First-principles data

Compound; Symmetry; Case; lab value; Theory; Result
ScInS3; Cmc21; -; -; optB86b-vdW; volume per atom 23.2 Å³/atom
tetragonal Al2TeS2; I4_1md, #109; -; -; r2SCAN+rVV10; "shear modulus μ 24 GPa; elastic modulus (E) 58 GPa"
orthorhombic Ac5Sb4Te; Immm, #71; -; -; r2SCAN+rVV10; magnetization M 0.00 μ_B/atom
SnNb2O6; C2/c; (100) surface; -; r2SCAN; surface energy per unit area 0.43 J/m^2
tetragonal AgIn3P2Te2; P-4m2, #115; -; -; strained cells' levels (r2SCAN, without spin-orbit coupling); valence-band deformation potential 2.2 eV
monoclinic K2Sb4O11; C2/m, #12; -; -; HSE06; calculated energy gap 3.96 eV
rhombohedral AlVO3; R-3, #148; -; -; r2SCAN+U; bulk elastic modulus 239 GPa
orthorhombic BiRhO3; Pnma, #62; -; -; r2SCAN; "shear modulus μ 68 GPa; elastic modulus (E) 182 GPa"
hexagonal Sc6TcBi2; P-62m, #189; (11-21) surface plane; -; r2SCAN; surface energy per unit area 1.22 J/m^2
monoclinic CaSc2Te4; C2/m, #12; temperature: 300; -; Boltzmann equation in r2SCAN; "BTE-calculated mean phonon thermal conductivity κ_ph at 300 K using the r²SCAN functional 3.00 W m⁻¹ K⁻¹; κ_lat along the lowest-conductivity axis (T = 300 K, r²SCAN) 1.97 W m⁻¹ K⁻¹; κ_ph anisotropy ratio (max/min, 300 K, r2SCAN-BTE) 2.07; mean relative phonon linewidth at 300 K (BTE, r2SCAN) 2.05 %; fractional contribution of intermode tunnelling to κ_ph at T = 300 K from the phonon Boltzmann equation in r2SCAN 3.57 %"
Mg2Au; I4/mcm; (332) surface; -; r2SCAN; surface energy per unit area 0.92 J/m^2
rhombohedral Pr2Co14Al3; R-3m, #166; -; -; r2SCAN; volume per atom 13.5 Å³/atom
orthorhombic SrLaAlO4; P2_12_12_1, #19; -; -; Boltzmann equation in the hybrid HSE06; average phonon linewidth-to-frequency ratio at 300 K from the Boltzmann transport equation with HSE06 8.67 %
Sc4C3; I-43d; temperature: 900, carriers: holes, doping: 19; -; phonons at Γ and the response to a field (r2SCAN+rVV10); "AMSET input static dielectric constant ε_0 51.1; effective phonon energy for polar optical scattering 57 meV"
tetragonal Ti3W2; P4_2/mnm, #136; -; -; r2SCAN+rVV10; magnetization M 0.00 μ_B/atom
MgNi6ZnN2; Fm-3m; -; -; r2SCAN; "r2SCAN pairing gap variation over the Fermi surface, with spin-orbit correction if any 89 %; London magnetic penetration depth of the defect-free crystal (r2SCAN plus any SOC correction) 81 nm; ξ_0 (clean limit, r2SCAN + any SOC correction) 17 nm; electron–phonon coupling constant times mean square phonon energy (r2SCAN, including any spin–orbit correction) 475 meV²; logarithmic moment ω_log of the Eliashberg spectral function at the r2SCAN level, after any spin-orbit correction 13.8 meV"
orthorhombic Y2ThCo; Pnma, #62; -; -; r2SCAN; volume per atom 26.9 Å³/atom
orthorhombic AgPtPS2; Cmc2_1, #36; (150) surface plane; -; r2SCAN+rVV10; surface energy per unit area 0.95 J/m^2
Ruddlesden-Popper Ca4Ti3O10; -; -; -; HSE06; calculated energy gap 4.06 eV
RhAs; Pnma; -; -; PBEsol; ρ(300 K) for 8 nm × 8 nm wire 58.3 micro-ohm cm
bixbyite In2O3; Ia-3; -; band gap = 2.9 eV (bixbyite, direct); HSE06; calculated minimum direct band gap 2.65 eV
LaWN3; R3c; (11-20) surface; -; r2SCAN; ionization potential (IP) 5.40 eV
double perovskite Gd2ZnTiO6; -; (010) surface plane; -; r2SCAN; surface energy per unit area 1.26 J/m^2
orthorhombic Th3In2C; Cmmm, #65; (041) surface plane; -; r2SCAN; WF 3.15 eV